Calculated properties

Compound	System	Method	Remark	ΔBE of Hf 4f (reference: mean line inside monoclinic HfO2, defect absent) [eV]
HfO2 (monoclinic, (001) orientation) on SiO2 (amorphous)	Hf atom (bonded to 6 O at 2.04 to 2.37 Å; 2.1 Å from the defect's centre; 1.5 Å into the monoclinic HfO2 from the interface) at an O vacancy (charge -2; 3.4 Å into the monoclinic HfO2 from the interface) in a stack	r²SCAN ΔSCF on HSE06 geometries	atoms' shifts narrowly missed their lab check; one small model of the interface; the frozen core made Hf's shifts 21% too large in test molecules	-2.08